At the mBJ level, PbSb2O6-type CaSb2O6 [P-31m] (-4.5% biaxial strain in the (0001) plane, other dimensions held) (remark: doubtful) shows a hole effective mass (harmonic mean over directions) of 4.481 m_0. At the RS-DDH level, Hf$_2$SnSSe$_5$ [#156] (uniaxial strain ∥ [11$\bar{2}$0]: +1.6%) shows a computed band-gap energy of 1.08 eV. At the hybrid DFT (HSE06) level, calcium lanthanum niobium oxide (Ca$_2$LaNbO$_6$) [#146] ((0001) in-plane biaxial strain of +1%) shows a computed minimum vertical band gap of 5.398 eV. According to PET-OMAD-S (machine-learned potential), GaAl3As3Sb [R3m] has a Hill shear modulus of 34.10 GPa, a Young's modulus E in the Hill approximation of 86.32 GPa, a C$_{11}$ of 113.3 GPa, a C$_{12}$ of 38.69 GPa, a C$_{13}$ of 31.84 GPa and a C$_{33}$ of 121.0 GPa. According to hybrid DFT (HSE06), barium gold hydride (BaAuH$_3$) [#160] has a ΔE$_f$ of -0.37 eV per atom. According to r2SCAN+D3(BJ), sodium hexafluorozirconate [#162] has a computed band-gap energy of 7.79 eV. At the WC level, ordered Ba$_{0.5}$Sr$_{0.5}$PdZn [#164] (remark: doubtful) shows an electronic density of states near the Fermi level (within about 0.2 eV) of 0.457 states/eV per atom. At the DFT-PBEsol level, cesium thallium indium bromide (CsTl$_2$InBr$_4$) [#10] shows a ΔE$_f$ of -1.07 eV per atom. At the rev-vdW-DF2 level, titanium niobium aluminum carbide (Ti$_2$NbAlC$_2$) [#186] shows a V/N of 12.9 Å3/atom. According to M05-2X, hexagonal cadmium selenide (uniaxial ε_[1$\bar{1}$00] = +2%, ε$_⊥$ = 0) has a computed minimum vertical band gap of 3.759 eV. When unstrained CdSe (P63mc) is measured, the band gap is 1.74 eV (300 K). According to rev-vdW-DF2, ordered Sr$_{0.5}$Ca$_{0.5}$I$_2$ [#10] (ε$_{biax}$ = +2% in the (100) plane, all other strains zero) (remark: without LO-TO splitting) has a top zone-centre optical mode of 181 cm⁻¹. According to DFT (r2SCAN), LiAlI4 [I-4] has an a-axis length of 6.552 Å, a cell parameter along the c axis of 11.56 Å, a density of 3.624 g/cm³, a mean distance to the closest neighbouring atom of 2.596 Å and an average distance d$_{avg}$ from Al to the 4 nearest atoms of 2.557 Å. At the DFT-PBEsol level, palladium platinum silicide (Pd$_3$PtSi$_8$) [#221] shows a V/N of 15.9 Å3/atom. At the DFT-PBEsol level, NiGaSn [F-43m] shows a ΔE$_f$ of -0.30 eV per atom. At the WC level, HfMoSi$_4$C$_6$ [#25] shows an electronic density of states near the Fermi level (within about 0.4 eV) of 0.189 states/eV per atom. According to DFT-PBEsol, calcium magnesium cadmium oxide (CaMg$_2$CdO$_4$) [#65] (ε$_{biax}$ = +3% in the (001) plane, all other strains zero) (remark: without LO-TO splitting) has a top zone-centre optical mode of 523 cm⁻¹. At the DFT (r2SCAN) level, yttrium oxytelluride [#139] shows a computed band-gap energy of 1.43 eV. According to SevenNet-l3i5 (machine-learned potential), lithium fluoride (LiF$_2$) [#2] has a V/N of 11.6 Å3/atom. At the DFT (LDA) level, Cd$_3$PbSTe$_3$ [#156] (remark: without LO-TO splitting) shows a top zone-centre optical mode of 255 cm⁻¹. At the DFT (LDA) level, NaLiS [P42/mmc] shows an electron effective mass of 0.31 m_0. At the HISS level, KAu$_2$ intermetallic [#74] shows an electronic density of states near the Fermi level (within about 0.2 eV) of 0.200 states/eV per atom. According to PET-OMat-S (machine-learned potential), Al3PAsSb [P3m1] (+0.8% biaxial strain in the (11-20) plane) has a strain-induced change in total energy of 1.297 meV atom⁻¹ and a mean biaxial stress (tension positive) of 1.042 GPa. At the PET-OMat-S (machine-learned potential) level, cadmium hafnium nitride (CdHfN$_2$) [#166] (remark: doubtful: the cell is unstable against strain in DFT) shows a C$_{11}$ of 248.7 GPa, a C$_{12}$ of 71.78 GPa, a C$_{13}$ of 77.90 GPa, a C$_{33}$ of 410.3 GPa and a C$_{44}$ of -10.56 GPa. At the GFN1-xTB (tight binding) level, titanium dioxide(B) (+2.25% shear deformation between [001] and [010]) shows a strain-induced change in total energy of 1.173 meV atom⁻¹ and a tangential stress of 1.581 GPa. At the revM06 level, ordered PbSe$_{0.25}$S$_{0.5}$Te$_{0.25}$ [#65] shows a computed band-gap energy of 1.99 eV. At the GFN1-xTB (tight binding) level, 2H graphite (carbon) (+3.6% shear deformation between [11$\bar{2}$0] and [0001]) shows a lowest Γ-point phonon frequency excluding acoustic modes (imaginary reported as negative) of 21.78 cm⁻¹. According to DFT-PBEsol, La3ScS6 [P3m1] has a ΔE$_f$ of -2.06 eV per atom. According to DFT-PBEsol, GeSi$_3$C$_3$Sn [#38] has a speed of sound (shear waves, polycrystal) of 4.226 km s⁻¹ and a θ$_D$^el of 581.1 K. At the DFT-PBEsol level, KRbMg$_3$GeP$_4$ [#3] shows a lowest Γ-point phonon frequency excluding acoustic modes (imaginary reported as negative) of 54.61 cm⁻¹. According to DFT-PBEsol, Mg2TiGeSe6 [R3] has a lowest Γ-point phonon frequency excluding acoustic modes (imaginary reported as negative) of 57.99 cm⁻¹. At the B1WC level, Pb5S3Se2 [Immm] shows a computed band-gap energy of 0.75 eV. According to hybrid DFT (HSE06), Zr4AlN3 [Pm-3m] has an electronic density of states near the Fermi level (within about 0.2 eV) of 0.247 states/eV per atom, a Hill shear modulus of 108.8 GPa, a Young's modulus E in the Hill approximation of 273.3 GPa, a C$_{11}$ of 378.7 GPa, a C$_{12}$ of 90.89 GPa and a C$_{44}$ of 90.06 GPa.